DFT results

VPd11 (Cmmm), (010) slab, film 17.4 angstroms in thickness by DFT-HSE06 => calculated band gap 0.00 eV